First-principles data

crystal, symmetry, case, theory, remark, me* [mₑ], lab value
SnMgSSe, -, "isolated sheet, isotropic in-plane strain of +0.75%", PBEsol, -, 0.21, -
layered perovskite Sr₂Nb₂O₇, Cmc2₁, uniaxial strain ∥ [100]: -3%, PBEsol, -, 1.17, -
1T-HfSe₂, P3̄m1, uniaxial strain ∥ [0001]: +3%, rev-vdW-DF2, -, 0.41, -
LaYO₃, P2/c, -, HSE06, -, 1.51, -
MgZn5S6, C222, -2% uniaxial strain along [001], HSE06, -, 0.21, -
hexagonal WO3, P6/mmm, +2% biaxial strain in the (11-20) plane, PBEsol, -, 0.25, "unstrained WO3 (P21/c): electron mass 0.9 m_e (298 K, approximate value)"
Zn₇Se₆Te, R3m, -, vdW-DF, -, 0.10, -
C₈H₆Br₂N₂, Pca2₁, -, r²SCAN+D3(BJ), -, 1.70, -
zinc-blende GaN, F-43m, "+1.6% uniaxial strain along [110], other dimensions held", r2SCAN, -, 0.16, "unstrained GaN (zincblende, F-43m): electron mass 0.15 m_e"
Sr₂Y₂O₂S₃, C2/m, at the lattice parameters of Sr₂Bi₂O₂S₃, r2SCAN, doubtful, 0.71, -
Mg₂SnZnO₄, P2/m, at 4 GPa, BLYP+D3, -, 0.70, -
Mg₂YbWO₆, R3, -, mBEEF, -, 2.12, -
CdTiO3, Pnma, +1.6% uniaxial strain along [001], optB88-vdW, doubtful: the result may have an error that comes from the set-up or the analysis, 0.76, -
LiLa₂AgO₂S₂, P4̄m2, -, HSE12s, -, 0.38, -
Cs2GeCl5Br, I4mm, +1.5% uniaxial strain along [001], r2SCAN, -, 0.63, -
Na2InGaTe4, Amm2, -, WC, -, 0.13, -
TlHgF₃, Pm3̄m, -, r2SCAN, -, 0.63, -
Cs₃ReO₄, Imm2, -, AM05, doubtful, 1.75, -
SbCl₅, P2₁/c, at 3 GPa, HISS, doubtful, 2.18, -
C16H12Se2, P21/c, -, r²SCAN+D3(BJ), doubtful: the result may have an error that comes from the set-up or the analysis, 6.31, -
Pb5Se2I6, C2/m, on the lattice of Pb5S2I6, LDA, -, 0.42, -
CaPbY₄O₈, F4̄3m, -, MS2, -, 0.68, -
ordered MgPbTe₀.₇₅S₀.₂₅Se, P1, -, r2SCAN, doubtful, 0.29, -
Be₂Mg₃SSe₄, I4̄m2, -, PBEsol, -, 0.26, -